DFT results

At the PBEsol on r²SCAN geometries level, an Rh atom occupying an Zr site in amorphous Ru50Zr50 (sample mean, one value per site) (remark: not checked against measurements; a learned potential made the glass; some hops end in hardly any well; only 1 site gave a value; sites were chosen for an easy hop of the host's atom) shows a hopping barrier to a neighbouring vacant Zr site of 0.45 eV.